Simulation summary

Within Stillinger-Weber (force field), ZnHg3CdSe5 (Imm2) is found to have a mean atomic volume of 26.9 Å³/atom.

Within r²SCAN, AgCoTi4 (P4/mmm) is found to have a mean atomic volume of 15.8 Å³/atom.

Within r²SCAN, Ga6CaBaSiGe (Amm2) is found to have a mean atomic volume of 21.3 Å³/atom.

Within r²SCAN, CuCs4Br3 (Cmmm) is found to have a mean atomic volume of 49.4 Å³/atom.

Pt2Ni3 (Pm) was studied in GGA-PBEsol, where its mean atomic volume equals 12.5 Å³/atom.

Pb6S5Te (C2/m) was studied in GGA-PBEsol, where its mean atomic volume equals 27.0 Å³/atom.

GaIn2Ag8 (C2/m) was studied in MACE-MPA-0 (machine-learned potential), where its mean atomic volume equals 18.6 Å³/atom.

Within rigid-ion Morse (force field), CaMgO2 (Pmmn) is found to have a mean atomic volume of 11.6 Å³/atom.

ordered Nb3Se0.5S0.5 (Pm-3) was studied in GGA-PBEsol, where its mean atomic volume equals 16.0 Å³/atom.

Within SevenNet-l3i5 (machine-learned potential), NbTaZrN (P4mm) is found to have a mean atomic volume of 15.7 Å³/atom.

Within vdW-DF3-opt1, GaIn3P3Sb (Amm2) is found to have a mean atomic volume of 26.3 Å³/atom.

Within PET-MAD-S 1.6 (machine-learned potential), HgPbSn4Se6 (C2/m) is found to have a mean atomic volume of 27.1 Å³/atom.

ordered Si0.25Ge0.75C (Amm2) was studied in GGA-PBEsol, where its mean atomic volume equals 12.0 Å³/atom.

SrIr2CuGa4 (R-3m) was studied in GGA-PBEsol, where its mean atomic volume equals 17.6 Å³/atom.

Within EAM (force field), W2Al (P-3m1) is found to have a mean atomic volume of 17.1 Å³/atom.

Within Stillinger-Weber (force field), ordered Cd0.5Hg0.5S (Pmc2_1) is found to have a mean atomic volume of 25.0 Å³/atom.

AgBrCl (P2_1/m) was studied in r2SCAN+D4, where its mean atomic volume equals 26.0 Å³/atom.

Within r2SCAN+rVV10, TaNiP (Pnma) is found to have a mean atomic volume of 12.6 Å³/atom.

Within r²SCAN, LaLuS3 (Pnma) is found to have a mean atomic volume of 24.3 Å³/atom.

Within MACE-MPA-0 (machine-learned potential), Pd2Mo (R-3m) is found to have a mean atomic volume of 15.2 Å³/atom.

Within r²SCAN, Cu3Ca2O5 (Cmmm) is found to have a mean atomic volume of 11.7 Å³/atom.

HgIn2PbBr4 (C2/m) was studied in PBEsol+D3(BJ) (remark: doubtful: it relaxed to a cell whose proportions differ from the given one's by over 8%), where its mean atomic volume equals 29.2 Å³/atom.

Within PET-MAD-S 1.6 (machine-learned potential), GaCuSr2 (R3m) is found to have a mean atomic volume of 33.3 Å³/atom.

orthorhombic bismuth manganite was studied in CHGNet 0.3.0 (machine-learned potential) (remark: doubtful: it relaxed to a cell whose proportions differ from the given one's by over 8%), where its mean atomic volume equals 12.7 Å³/atom.